DFT results

crystal	space group	case	theory	formation energy [eV per atom]
Co2WVGe2	Pmn2_1, No. 31	-	r2SCAN	-0.1
Mo2V9	C2/m, No. 12	-	HSE06	-0.1
TiZr3Te8	R-3m, No. 166	two-dimensional crystal, 1-layer	rVV10	-0.7
HgZrS2	C2/c, No. 15	-	PBEsol	-1.1